Computed values

1. In₂CdZn₃P₂N₈ (P1): r2SCAN+D4 (remark: doubtful: it includes the strain energy of another functional's geometry) energy relative to the composition-weighted average of Zn₂InPN₄ and Cd₂InPN₄ in their Pmn21 forms 12.93 meV per atom